Simulation summary

When the 155Gd Mössbauer resonance in RbGd₃F₁₀ in P6₃mc is calculated with DFT-r2SCAN, the average Mössbauer isomer shift (IS) referenced to a source in a matrix of SmPd₃ is 0.60 mm/s.
When La₁₀Sb₃Se₇ in C2/m is calculated with r2SCAN+rVV10, the NN La–Se separation is 3.04 Å and the NN La–Sb separation is 3.13 Å.
When Ca₃Co₂Ge₇ in Cmmm is calculated with DFT-r2SCAN, the volume per atom is 18.6 Å^3/atom.
When C14H12N2O5 in P-1 is calculated with r2SCAN+rVV10 shifted to the HSE06 gap, the real part of the refractive index at 589 nm with the electric field 50° off the b axis is 1.50, the refractive index (589 nm, nearly ⊥ ab plane) is 2.00 and the RI at 589 nm (vibration direction 38° from a) is 2.39.